Computed values

ferroelectric Pca2_1 Hf0.5Zr0.5O2(001) film sandwiched between Ti-terminated TiN(111) electrodes under short-circuit conditions, 8 cation planes thick, ordered alloy, rock-salt TiN strained to fit the film, abrupt single-domain model, polarization counted from cubic fluorite, with 1/2 F added for each outermost cation at its top interface, at the top electrode
functional: r2SCAN+rVV10
remark: this method missed its lab check; sensitive to spin; includes any change in the interface's bonding
change in the electron barrier on polarization switching (pointing away from the electrode minus toward it): -0.14 eV
effective screening length: -0.012 Å

ferroelectric Pca2_1 Hf0.5Zr0.5O2(001) film sandwiched between O-terminated RuO2(100) electrodes under short-circuit conditions, 8 cation planes thick, ordered alloy, rutile RuO2 strained to fit the film, abrupt single-domain model, polarization counted from cubic fluorite, with 1/2 N added for each outermost cation at its top interface, at the bottom electrode
functional: PBEsol on r2SCAN+rVV10 geometries
remark: the same calculation in r2SCAN+rVV10 missed its lab check; sensitive to spin; includes any change in the interface's bonding
change in the electron barrier on polarization switching (pointing away from the electrode minus toward it): 1.49 eV

ferroelectric Pca2_1 Hf0.5Zr0.5O2(001) film sandwiched between O-terminated IrO2(100) electrodes under short-circuit conditions, 8 cation planes thick, ordered alloy, rutile IrO2 strained to fit the film, abrupt single-domain model, polarization counted from cubic fluorite, with 1/2 O removed for each outermost cation at its top interface, at the top electrode
functional: PBEsol with a finer k-mesh on r2SCAN+rVV10 geometries
remark: the same calculation in r2SCAN+rVV10 missed its lab check; an electrode reconstructed; includes any change in the interface's bonding
change in the electron barrier on polarization switching (pointing away from the electrode minus toward it): 0.59 eV

short-circuited metal-insulator-metal stack (metal: Pt(111), insulator: wurtzite Al0.67Sc0.33N(0001)), 8 cation planes thick, ordered alloy with zigzag chains of the rarer cation, fcc Pt strained to fit the film, abrupt single-domain model, with Sc in place of all the outermost cations at its top interface, at the bottom electrode
functional: spin-polarized r2SCAN+rVV10 on geometries relaxed without spin
remark: the same calculation in r2SCAN+rVV10 missed its lab check; includes any change in the interface's bonding
change in the electron barrier on polarization switching (pointing away from the electrode minus toward it): -0.15 eV

a shorted capacitor of wurtzite Al0.86B0.14N (0001) between Ti(0001) electrodes, 8 cation planes thick, ordered alloy with zigzag chains of the rarer cation, hcp Ti strained to fit the film, single domain
functional: PBEsol with a finer k-mesh on r2SCAN+rVV10 geometries
remark: the same calculation in r2SCAN+rVV10 missed its lab check; an electrode reconstructed; an interface reacted; includes any change in the interface's bonding
change in the electron barrier on polarization switching (pointing away from the electrode minus toward it): -0.02 eV

a shorted capacitor of wurtzite Al0.86Sc0.14N (0001) between Ti(0001) electrodes, 8 cation planes thick, ordered alloy with zigzag chains of the rarer cation, hcp Ti strained to fit the film, single domain
functional: spin-polarized r2SCAN+rVV10 on geometries relaxed without spin
remark: the same calculation in r2SCAN+rVV10 missed its lab check; an interface reacted; includes any change in the interface's bonding
change in the electron barrier on polarization switching (pointing away from the electrode minus toward it): -1.13 eV

short-circuited metal-insulator-metal stack (metal: Pt(111), insulator: wurtzite Al0.86B0.14N(0001)), 8 cation layers thick, ordered alloy with minority cations in zigzag chains, fcc Pt strained to match the film, abrupt interfaces, single domain
functional: PBEsol on r2SCAN+rVV10 geometries
remark: the same calculation in r2SCAN+rVV10 missed its lab check; an electrode reconstructed; includes any change in the interface's bonding
change in the electron barrier on polarization switching (pointing away from the electrode minus toward it): 0.04 eV

shorted capacitor of wurtzite Al0.67Sc0.33N (0001) on Mo(110) and under W(110), 8 cation planes thick, ordered alloy with zigzag chains of the rarer cation, bcc Mo and bcc W strained to fit the film, abrupt single-domain model, at the bottom electrode
functional: PBEsol on r2SCAN+rVV10 geometries
remark: the same calculation in r2SCAN+rVV10 missed its lab check; includes any change in the interface's bonding
change in the electron barrier on polarization switching (pointing away from the electrode minus toward it): -0.30 eV